{"compound": "Cu3SbSe4", "space_group": "I-42m", "method": "LAK", "remark": "doubtful: the average over energy may be far from the value at the Fermi level itself, and can even change the other way", "mean density of states in a window of roughly ±0.4 eV centred on E_F [states/eV per atom]": 0.302}
{"compound": "ThPt2Si2", "space_group": "Immm", "system": "neutral Pt vacancy, under -1.2% of biaxial strain in the (100) plane, 25-atom cell", "method": "GGA-PBEsol", "mean density of states in a window of roughly ±0.4 eV centred on E_F [states/eV per atom]": 0.475}
{"compound": "MoReS4", "space_group": "Cc", "method": "DFT-LDA", "mean density of states in a window of roughly ±0.4 eV centred on E_F [states/eV per atom]": 0.497}
{"compound": "Ge2SbAuTe5", "space_group": "P3m1", "system": "I substituting for Te (next to 6 Ge), 1 in 20", "method": "optB88-vdW", "mean density of states in a window of roughly ±0.4 eV centred on E_F [states/eV per atom]": 0.477}
{"compound": "LiIrAl2", "space_group": "Fm-3m", "method": "GGA-PBE", "mean density of states in a window of roughly ±0.4 eV centred on E_F [states/eV per atom]": 0.377}
{"compound": "La3In4Cl", "space_group": "No. 140", "method": "WC", "mean density of states in a window of roughly ±0.4 eV centred on E_F [states/eV per atom]": 0.452}
{"compound": "ZrTiSe3Te", "space_group": "No. 6", "method": "DFT-LDA", "mean density of states in a window of roughly ±0.4 eV centred on E_F [states/eV per atom]": 0.347}
{"compound": "ZrTiSiGe", "space_group": "No. 6", "system": "silicon-site aluminum (AlSi) (next to 2 Ge, 4 Ti and 3 Zr), Al doping level: 12.5%", "method": "r²SCAN", "mean density of states in a window of roughly ±0.4 eV centred on E_F [states/eV per atom]": 0.393}
{"compound": "TiTaRu2", "space_group": "No. 123", "system": "titanium-site niobium (NbTi), 1/8 substitution", "method": "GGA-PBEsol", "mean density of states in a window of roughly ±0.4 eV centred on E_F [states/eV per atom]": 0.931}
{"compound": "Hf3Ge2", "space_group": "No. 127", "system": "germanium-site arsenic (AsGe), 1/12 substitution", "method": "GGA-PBE", "mean density of states in a window of roughly ±0.4 eV centred on E_F [states/eV per atom]": 0.604}
{"compound": "RuCoAl2", "space_group": "No. 166", "system": "cobalt-site zinc (ZnCo), 1/8 substitution", "method": "GGA-PBEsol", "mean density of states in a window of roughly ±0.4 eV centred on E_F [states/eV per atom]": 0.469}
{"compound": "Nb5Te4", "space_group": "I4/m", "system": "neutral Te vacancy, 27-atom cell", "method": "GGA-PBE", "mean density of states in a window of roughly ±0.4 eV centred on E_F [states/eV per atom]": 0.669}
{"compound": "NbAsBr", "space_group": "No. 8", "method": "GGA-PBE", "remark": "doubtful: the cells may differ in a second way, such as a distortion that only some of them made, so their differences needn't come from the stated change", "mean density of states in a window of roughly ±0.4 eV centred on E_F [states/eV per atom]": 0.587}
{"compound": "MnFePd6", "space_group": "Fm-3m", "system": "neutral Fe vacancy, 32-atom cell", "method": "rVV10", "mean density of states in a window of roughly ±0.4 eV centred on E_F [states/eV per atom]": 0.900, "spin polarization around the Fermi energy [%]": -22.94, "net μ_spin per cell [μB]": 33, "maximum atom-resolved spin moment [μB]": 3.922}
{"compound": "Mo6CoNiB6", "space_group": "C2/m", "method": "r²SCAN", "mean density of states in a window of roughly ±0.4 eV centred on E_F [states/eV per atom]": 0.389, "energy of mixing ΔE_mix (reference states: Mo3CoB3 and Mo3NiB3, both in space group Cmcm) [meV atom⁻¹]": -2.445}
{"compound": "TiNbCN", "space_group": "No. 160", "system": "neutral nitrogen self-interstitial (N_i), supercell of 28 atoms", "method": "GGA-PBEsol", "mean density of states in a window of roughly ±0.4 eV centred on E_F [states/eV per atom]": 0.324}
{"compound": "GaAlNAs", "space_group": "No. 156", "system": "neutral lithium in an interstitial position (Li_i), supercell of 32 atoms", "method": "GGA-PBE", "mean density of states in a window of roughly ±0.4 eV centred on E_F [states/eV per atom]": 0.116}
{"compound": "In2AlAsSb2", "space_group": "P3m1", "system": "Si substituting for In (next to 4 Sb), 25% Si", "method": "LDA+SOC", "remark": "doubtful", "mean density of states in a window of roughly ±0.4 eV centred on E_F [states/eV per atom]": 0.190}
{"compound": "CoICl", "system": "2D sheet", "method": "optB86b-vdW", "mean density of states in a window of roughly ±0.4 eV centred on E_F [states/eV per atom]": 0.911, "spin polarization around the Fermi energy [%]": -14.95, "maximum atom-resolved spin moment [μB]": 2.233}
{"compound": "Li2AgIn2", "space_group": "No. 160", "method": "GGA-PBE", "mean density of states in a window of roughly ±0.4 eV centred on E_F [states/eV per atom]": 0.237}
{"compound": "WMo2TaN4", "space_group": "No. 187", "system": "neutral tungsten-on-molybdenum antisite defect (WMo), supercell of 32 atoms", "method": "r²SCAN", "mean density of states in a window of roughly ±0.4 eV centred on E_F [states/eV per atom]": 0.313}
{"compound": "Ti3Co3Si2Ge", "space_group": "P-6", "method": "WC", "mean density of states in a window of roughly ±0.4 eV centred on E_F [states/eV per atom]": 0.773, "spin polarization around the Fermi energy [%]": 1.00, "maximum atom-resolved spin moment [μB]": 0.046}
{"compound": "Co3Ag3Sb2", "space_group": "No. 99", "system": "antimony-site tin (SnSb) (13-fold site), Sn doping level: 12.5%", "method": "r²SCAN", "mean density of states in a window of roughly ±0.4 eV centred on E_F [states/eV per atom]": 0.535, "spin polarization around the Fermi energy [%]": -48.51, "net μ_spin per cell [μB]": 19.36, "maximum atom-resolved spin moment [μB]": 2.049}
{"compound": "Sn2Si6C7Ge", "space_group": "No. 156", "system": "neutral missing carbon atom (VC) (site 7 of 7), supercell of 48 atoms", "method": "GGA-PBE", "mean density of states in a window of roughly ±0.4 eV centred on E_F [states/eV per atom]": 0.186}
{"compound": "Th5Bi3", "space_group": "No. 193", "system": "bismuth-site tin (SnBi), Sn doping level: 8.33%", "method": "r²SCAN", "mean density of states in a window of roughly ±0.4 eV centred on E_F [states/eV per atom]": 1.079}
{"compound": "chromium nitride", "space_group": "No. 139", "system": "nitrogen-site carbon (CN), 1/16 substitution", "method": "GGA-PBEsol", "remark": "doubtful", "mean density of states in a window of roughly ±0.4 eV centred on E_F [states/eV per atom]": 0.653, "spin polarization around the Fermi energy [%]": -1.45}
{"compound": "W2NbS4Se2", "space_group": "No. 8", "system": "sulfur-site chlorine (ClS) (site 3 of 4), Cl doping level: 25%", "method": "r2SCAN+rVV10+SOC", "remark": "doubtful: the average over energy may be far from the value at the Fermi level itself, and can even change the other way", "mean density of states in a window of roughly ±0.4 eV centred on E_F [states/eV per atom]": 0.020}
{"compound": "HfTa3C4", "space_group": "No. 221", "system": "neutral missing carbon atom (VC) (next to 2 Hf and 4 Ta), supercell of 32 atoms", "method": "GGA-PBEsol", "mean density of states in a window of roughly ±0.4 eV centred on E_F [states/eV per atom]": 0.305}
{"compound": "NbW2MoSe8", "space_group": "No. 187", "system": "selenium-site bromine (BrSe) (site 3 of 4), 1/24 substitution", "method": "GFN1-xTB (tight binding)", "mean density of states in a window of roughly ±0.4 eV centred on E_F [states/eV per atom]": 0.328}
{"compound": "Mo3VS7Se", "space_group": "Cm", "system": "neutral Se-on-S antisite (site 3 of 7), 24-atom cell", "method": "DFT-LDA", "mean density of states in a window of roughly ±0.4 eV centred on E_F [states/eV per atom]": 0.257}
{"compound": "Si4C3Ge", "space_group": "No. 38", "system": "germanium-site tin (SnGe), 1/4 substitution", "method": "rev-vdW-DF2", "mean density of states in a window of roughly ±0.4 eV centred on E_F [states/eV per atom]": 0.106}
{"compound": "BiSb3Te6", "space_group": "No. 8", "system": "neutral missing tellurium atom (VTe) (site 4 of 6), supercell of 30 atoms", "method": "DFT-LDA", "mean density of states in a window of roughly ±0.4 eV centred on E_F [states/eV per atom]": 0.270}